{"formula": "MgNb₄Ir₅", "sg": "P4/mmm", "xc": "r2SCAN", "stiffness coefficient c11 [GPa]": 351, "stiffness coefficient c12 [GPa]": 158, "stiffness coefficient c13 [GPa]": 180, "stiffness coefficient c33 [GPa]": 339, "stiffness coefficient c44 [GPa]": 124, "stiffness coefficient c66 [GPa]": 66.6}
{"formula": "BaMn₂Ru₄O₁₁", "sg": "C2/c", "xc": "r²SCAN+U", "shear modulus μ [GPa]": 67.6, "elastic modulus (E) [GPa]": 178, "lateral contraction ratio ν": 0.32, "crystal density [g/cm^3]": 6.64, "bulk modulus −V(∂P/∂V) [GPa]": 159, "universal anisotropic index": 0.13}
{"formula": "Mg3AgZn2", "sg": "P4/mmm", "xc": "r2SCAN", "real part ε_1 of the complex permittivity for 633 nm light": -30, "ε″(633 nm)": 15}
{"formula": "Ba3Pd2Zn9", "sg": "Immm", "xc": "r2SCAN", "mean atomic volume [Å³ per atom]": 22}
{"formula": "AgSbS", "sg": "Pnma", "xc": "r²SCAN+rVV10", "stiffness coefficient c44 [GPa]": 12.8, "stiffness coefficient c55 [GPa]": 20.7, "stiffness coefficient c66 [GPa]": 2.7}
{"formula": "Pt₂SbTe₃", "sg": "P3̄m1", "xc": "r²SCAN+rVV10", "Pt 5d electron count per atom (filled states)": 8.8, "occupied Pt 5d band center relative to the Fermi level [eV]": -4.07, "Sb 5s electron count per atom (filled states)": 1.8, "occupied Sb 5s band center relative to the Fermi level [eV]": -9.15, "Sb 5p electron count per atom (filled states)": 3.3, "occupied Sb 5p band center relative to the Fermi level [eV]": -3.12}
{"formula": "La₄COS₂", "sg": "P2/m", "xc": "r2SCAN", "interband contribution to ε_2 at 3 eV": 3.1, "interband contribution to ε_2 at 5 eV": 4.3}
{"formula": "Ba₂EuTaO₆", "sg": "R3̄", "xc": "r2SCAN", "avg. Bader charge (Ba) [e]": 1.58, "avg. Bader charge (Eu) [e]": 2.06, "avg. Bader charge (Ta) [e]": 3.00, "avg. Bader charge (O) [e]": -1.37}